DFT results

In2GaAlAsSb3 (Cm)
functional: r2SCAN+SOC
remark: doubtful: it includes the strain energy of another functional's geometry
ΔH_mix relative to Ga3AlAsSb3 (Cm) and In3AlAsSb3 (Cm): -4.138 meV per atom